DFT results

CuSn3 (P63/mmc) | GGA-PBEsol | length of lattice vector a: 7.478 Å | c-axis length: 3.897 Å | density: 7.385 g cm⁻³ | average distance from each atom to its closest neighbor: 2.718 Å | minimum nearest-neighbour distance for Sn: 2.718 Å
Li2CoOF2 (P4/nmm) | PBE+U | length of lattice vector a: 2.930 Å | c-axis length: 12.67 Å